Computed values

When lithium cesium tungstate (CsLiWO4) [I-4] is calculated with DFT (r2SCAN), the position of the strongest infrared absorption line is 848 cm^-1, the integrated intensity of the strongest infrared band is 1495 km/mol per formula unit, the total IR intensity per unit volume is 22.11 km/mol per Å³, the fraction of the total IR intensity in the strongest line is 47 % and the maximum zone-center phonon frequency without the nonanalytic correction is 969 cm^-1.
When ScK3Br6 [C2] is calculated with r2SCAN+rVV10, the atomic volume is 37 Å3/atom.
We ran DFT (r2SCAN) on Li2HfO3 [C2/m] and found that its mass density is 6.57 g/cm3, its energy relative to competing phases is 33 meV per atom and its E_coh is 5.98 eV/atom. When Li2HfO3 (Cc) is measured, the density is 6.54 g/cm³ (directly measured, not X-ray density).
When ZnTe:As (N_As = 10^17 cm⁻³, T_growth = 800 °C, anion share = 0) is calculated with VASP (PBEsol with hybrid band edges), the log₁₀ of the free-hole density n_h in cm⁻³ is 16.96, the compensating charge density (log10 of the value in cm⁻³) is 14.67, the base-10 logarithm of the equilibrium solubility in cm⁻³ is 19.23 and the thermodynamic supersaturation is -0.932 eV.
We ran r2SCAN+rVV10 on SnLu2Se4 [Fd-3m] and found that its mass density is 6.34 g/cm3 and its E_coh is 4.89 eV/atom.
We ran DFT (r2SCAN) on PbLiF3 [Amm2] and found that its shear modulus is 19 GPa and its Young's modulus is 49 GPa.
We ran optB86b-vdW on 1T-stannic selenide and found that its ΔE_f is -0.3 eV/atom. In experiments on it, the formation enthalpy is -124.7 kJ/mol (298 K).
When Sn in Ge(001) (strain −4%, Δμ_Cl = −0.2 eV) is calculated with VASP (PBE), the Δμ at which the surface clears is -0.655 eV, the avg. surface stress is 0.311 N/m, the distance in μ from phase coexistence is 0.36 eV and the seg. energy is -0.289 eV.
We ran DFT (r2SCAN) on Hg3Zr [Pm-3m] and found that its mass density is 13.44 g/cm3, its energy relative to competing phases is 6 meV per atom, its E_coh is 1.88 eV/atom and its DOS at the Fermi level is 0.81 per eV per atom.
We ran our DFT code (PBEsol) on Si: silicon with 2 C and 1 F added, structure 1f5461 and found that its energy difference ΔE with respect to the starting configuration is -3.36 eV.
We ran DFT-PBE on the Cu/Pd(100) system at a strain of −2%, a growth temperature of 340 K and a deposition flux of 0.2 monolayers/s and found that its surface diffusion barrier on terraces is 0.634 eV and its total barrier for downward step crossing is 0.487 eV.
When Ti2ON2 [Iba2] is calculated with DFT (r2SCAN), the theoretical band gap is 1.4 eV.